r2SCAN+rVV10 gives a (110)-oriented surface of orthorhombic tridymite (silica) (C222<sub>1</sub>, #20) (slab thickness = 13.2 Å) an electron affinity χ of 4.70 eV. As measured, SiO2 (phase not stated) has an electron affinity of 0.9 eV.